According to TASK, a vacant Ge site near the interface between a pseudomorphic Si$_{0.5}$Ge$_{0.5}$ layer and its Si(001) substrate (2.1-Å depth into Si$_{0.5}$Ge$_{0.5}$ relative to interface 1, bonded to 4 Si atoms) (remark: one site in one model; a nearby site is lower; a lower state of another sort isn't counted; not converged with the cell's size; the same calculation in HSE06 missed its lab check) has a defect transition level (-1/-2) above E$_V$ of Si$_{0.5}$Ge$_{0.5}$ of 0.17 eV.